First-principles data

Formula & Space group & Case & Method & Change in relaxation volume upon pair formation [Å^3] & Largest displacement among the host lattice atoms [angstrom] & Partial charge on aluminum from Bader analysis [e] & Minimum Al-Mo distance [angstrom] & Displacement of Al from the ideal lattice site [angstrom] & Partial charge on hydrogen from Bader analysis [e] \\
\hline
Mo & Im$\bar{3}$m & Al-H pair (Al on Mo's site and interstitial H), cell with 108 lattice sites, defect–defect distance 4.76 Å, 1 bridging host atom, H 4-fold coordinated to Mo & r2SCAN & 0.0 & 0.12 & 1.06 & 2.76 & 0.00 & -0.53 \\